crystal & system & theory & remark & σ$_{peak}$ (O K-edge absorption, 1st of 3 peaks) [Mb] & oxygen K-edge photoabsorption cross section at peak 2 of 3 [Mb] & σ$_{peak}$ (O K-edge XAS, peak 3 of 3) [Mb] \\
\hline
amorphous indium-gallium oxide (1:1 In:Ga) & O atom (neighbours Ga at 1.95 Å (which has 5 O), In at 2.08 Å (5 O), In at 2.27 Å (6 O), In at 2.39 Å (6 O)), defect-free quenched configuration #2, spectral broadening 1 eV, measured ZnO peak used as the energy calibration standard & r2SCAN with half a core hole & not checked against measurements; a learned potential made the glass & 0.94 & 1.04 & 0.77 \\